Sr2BiCoO6 in I4/m; r2SCAN+U; density of states effective mass for electrons: 0.53 m_e; N$_C$ (300 K): 9.6e+18 cm^-3; energy difference from the first conduction band to the next with the same spin: 0.50 eV; m$_h$*: 0.98 m_e; hole density-of-states effective mass: 2.3 m_e; effective density of states in the valence band at 300 K: 8.7e+19 cm^-3
FrTl5Br6 in C2/m; r2SCAN+rVV10; density of states effective mass for electrons: 0.59 m_e; N$_C$ (300 K): 1.1e+19 cm^-3; E$_{CB2}$ − E$_{CB1}$: 0.40 eV; m$_h$*: 1.0 m_e; hole density-of-states effective mass: 1.4 m_e; effective density of states in the valence band at 300 K: 4.1e+19 cm^-3
PbY2I2 in R-3m; r2SCAN+rVV10; density of states effective mass for electrons: 2.7 m_e; N$_C$ (300 K): 1.1e+20 cm^-3; E$_{CB2}$ − E$_{CB1}$: 1.58 eV; m$_h$*: 0.75 m_e; hole density-of-states effective mass: 1.7 m_e; effective density of states in the valence band at 300 K: 5.4e+19 cm^-3
Na5BiTe4 in Immm; r2SCAN+rVV10; density of states effective mass for electrons: 0.89 m_e; N$_C$ (300 K): 2.1e+19 cm^-3; E$_{CB2}$ − E$_{CB1}$: 0.81 eV; m$_h$*: 0.40 m_e; hole density-of-states effective mass: 1.6 m_e; effective density of states in the valence band at 300 K: 5e+19 cm^-3
Ba$_4$GeP$_4$ in P$\bar{4}$3n; r2SCAN+rVV10; density of states effective mass for electrons: 3.8 m_e; N$_C$ (300 K): 1.8e+20 cm^-3; E$_{CB2}$ − E$_{CB1}$: 0.00 eV; m$_h$*: 1.2 m_e; hole density-of-states effective mass: 6.6 m_e; effective density of states in the valence band at 300 K: 4.3e+20 cm^-3
Na2Fe(SO4)F3 in P21/m; r2SCAN+U; density of states effective mass for electrons: 29 m_e; N$_C$ (300 K): 3.8e+21 cm^-3; energy difference from the first conduction band to the next with the same spin: 0.14 eV; m$_h$*: 9.7 m_e; hole density-of-states effective mass: 9.9 m_e; effective density of states in the valence band at 300 K: 7.8e+20 cm^-3
LaTaS$_4$ in I4$_1$/amd; r2SCAN+rVV10; density of states effective mass for electrons: 0.76 m_e; N$_C$ (300 K): 1.7e+19 cm^-3; E$_{CB2}$ − E$_{CB1}$: 0.64 eV; m$_h$*: 1.6 m_e; hole density-of-states effective mass: 2.5 m_e; effective density of states in the valence band at 300 K: 9.8e+19 cm^-3
BaSnP$_2$Se$_8$ in P$\bar{3}$; r2SCAN+rVV10; density of states effective mass for electrons: 0.16 m_e; N$_C$ (300 K): 1.6e+18 cm^-3; E$_{CB2}$ − E$_{CB1}$: 1.86 eV; m$_h$*: 1.2 m_e; hole density-of-states effective mass: 1.7 m_e; effective density of states in the valence band at 300 K: 5.7e+19 cm^-3
Tl6MgI2Br6 in Fm-3m; r2SCAN+rVV10; density of states effective mass for electrons: 1.4 m_e; N$_C$ (300 K): 4e+19 cm^-3; E$_{CB2}$ − E$_{CB1}$: 0.00 eV; m$_h$*: 0.55 m_e; hole density-of-states effective mass: 1.8 m_e; effective density of states in the valence band at 300 K: 6.2e+19 cm^-3
CsPrCdTe3 in Cmcm; r2SCAN+rVV10; density of states effective mass for electrons: 0.81 m_e; N$_C$ (300 K): 1.8e+19 cm^-3; E$_{CB2}$ − E$_{CB1}$: 0.14 eV; m$_h$*: 0.52 m_e; hole density-of-states effective mass: 0.80 m_e; effective density of states in the valence band at 300 K: 1.8e+19 cm^-3
BaFeF5 in P21/c; r2SCAN+U; density of states effective mass for electrons: 27 m_e; N$_C$ (300 K): 3.6e+21 cm^-3; energy difference from the first conduction band to the next with the same spin: 0.00 eV; energy distance to the bottom of the conduction band of opposite spin: 0.07 eV; m$_h$*: 18 m_e; hole density-of-states effective mass: 9.2 m_e
Li$_3$CmI$_6$ in C2; r2SCAN+rVV10; density of states effective mass for electrons: 22 m_e; N$_C$ (300 K): 2.6e+21 cm^-3; energy difference from the first conduction band to the next with the same spin: 0.07 eV; energy distance to the bottom of the conduction band of opposite spin: 0.68 eV; m$_h$*: 1.3 m_e; hole density-of-states effective mass: 1.4 m_e